Simulation summary

Crystal	Symmetry	Case	Method	Remark	Result
Pd₂TiZn	P4/mmm	-	PET-OMAD-S (machine-learned potential)	-	lowest optical phonon at the zone centre (negative if imaginary) 111.9 cm⁻¹
Ti2MoC2Si	P3m1	-	PET-MAD-S 1.6 (machine-learned potential)	-	elastic constant C44 147.6 GPa; Poisson's ratio (Hill average) 0.268; longitudinal speed of sound in a polycrystal 7.551 km/s; transverse speed of sound in a polycrystal 4.253 km/s; elastic Debye temperature 615.3 K
O₆Pd₂Zr	P3̄1m	-	DFT-PBEsol	-	calculated smallest direct gap 1.187 eV
CsIrSe₂	P3̄m1	-	DFT-HSE06	-	calculated band gap 2.0 eV
SrAuCuSi2	I-4m2	-	TM	-	volume 18 Å³/atom
AlSSi	R3̄m	ε_biax = +1.5% in the (0001) plane	DFT (LDA)	-	energy relative to the unstrained cell 4.172 meV/atom; mean in-plane stress, positive in tension 2.095 GPa
Al₂Cu₄ScTi	P4/mmm	-	DFT-PBEsol	-	density of states within about 0.2 eV of the Fermi level 0.297 states/eV per atom; shear modulus (Hill average) 66.85 GPa; Young's modulus (Hill average) 171.8 GPa; elastic constant C11 247.1 GPa; elastic constant C12 44.93 GPa; elastic constant C13 106.8 GPa
Cl₄PbSn	P1̄	-	DFT-r2SCAN	-	energy of formation -1.3 eV/atom
AuGa4AlSb6	P3m1	-	DFT-HSE06	-	density of states within about 0.4 eV of the Fermi level 0.203 states/eV per atom
Cl₆KNaTe	P312	-	r2SCAN+D3(BJ)-ATM	-	mean electron mass 1.54 m_e
F₄Pd	Fdd2	ε_biax = +0.8% in the (001) plane	r2SCAN+D3(BJ)-ATM	-	static permittivity 5
AsCs₄PRb₂	P6̄m2	-	TM	doubtful: it includes the strain energy of another functional's geometry	energy of formation -0.3 eV/atom
GaTaTiW	F4̄3m	-	SCAN+rVV10	doubtful	mean Fermi velocity 1.994 10⁵ m/s
BiGaNb₆	Pm3̄	-	MACE-MPA-0 (machine-learned potential)	-	energy of formation -0.1 eV/atom
BaLi₂O₄Ti	I4̄2m	uniaxial strain ∥ [001]: +0.75%	DFT-HSE06	-	calculated band gap 6.1 eV
Hf₂S	P3̄m1	-	DFT-PBEsol	-	density of states within about 0.2 eV of the Fermi level 0.268 states/eV per atom; mean Fermi velocity 5.009 10⁵ m/s; Drude plasma energy (mean over directions) 3.511 eV; Drude plasma energy (in the basal plane) 2.961 eV; Drude plasma energy (along c) 4.410 eV; resistivity times mean free path, ρλ (mean over directions) 24.94 10⁻¹⁶ Ω m²